r2SCAN+rVV10 gives the band of the O-H stretch of weakly hydrogen-bonded OH bonded to Si (the higher in wavenumber of 2 such; one mode per cell) at the reacting site before the step Mg-O-H* + Hf(NMe2)4 → Mg-O-Hf(NMe2)3* + HNMe2 (earlier: MgCp2 binds at O-H and loses Cp as CpH, then H2O replaces the grafted group's Cp with OH, releasing CpH) on hydroxylated (101) face of α-cristobalite SiO2 with 4.9 OH nm⁻² present as single silanols (1.6 nm² cell) (remark: not checked against measurements; other bonds also changed, which the equation doesn't show) an integrated IR absorption intensity per cell, polarised along the surface normal of 12 km/mol.